Calculated properties

We ran PET-OMat-S (machine-learned potential) on InBSb2 [P-4m2] and found that its bulk modulus is 55 GPa. When ordered AlP0.25As0.75 [Amm2] is calculated with GGA-PBEsol, the bulk modulus is 76 GPa.